## amorphous InGaZnO$_{4}$ with a low mass density of 4.75 g cm⁻³, O atom (neighbours Zn at 1.89 Å (which has 4 O), Zn at 1.92 Å (4 O), In at 2.03 Å (6 O)), no defects, quench #7, broadening = 1 eV, energy calibrated to expt. ZnO peak
LAK with a full core hole on r²SCAN geometries results
remark: such values missed their lab check; a learned potential made the glass
O K-edge XANES onset energy at σ = 0.25 Mb: 531.36 eV
O K-edge XAS intensity-weighted average energy (IWAE, 528–548 eV): 538.44 eV
O K-edge XAS peak position (1st of 2 peaks): 535.2 eV
photon energy of O K-edge absorption peak 2 of 2: 546.0 eV